Simulation summary

LAK with a full core hole on r2SCAN geometries gives an O atom (neighbours Zn at 1.85 Å (which has 3 O), Zn at 1.97 Å (5 O), In at 2.09 Å (5 O); 2.97 Å from the defect) at an O vacancy (charge +2; the missing O was bonded to 2 In, 1 Ga and 1 Zn; nearest metals Zn at 2.5 Å, In at 2.5 Å, Ga at 2.7 Å, In at 2.8 Å and Zn at 3.1 Å) in amorphous InGaZnO4 (1 eV broadening, energy scale calibrated to ZnO's measured peak) (remark: such values missed their lab check; a learned potential made the glass) a X-ray absorption onset E<sub>onset</sub> at the O K edge (0.25 Mb criterion) of 531.36 eV, an O K-edge XAS centroid (528–548 eV) of 538.71 eV, a position of the 1st of 4 absorption peaks at the O K edge of 533.4 eV, an energy of the 2nd of 4 peaks in the O K-edge XANES of 536.9 eV, a position of the 3rd of 4 oxygen K-edge X-ray absorption peaks of 542.8 eV and an O K-edge XANES peak energy (peak 4 of 4) of 546.3 eV.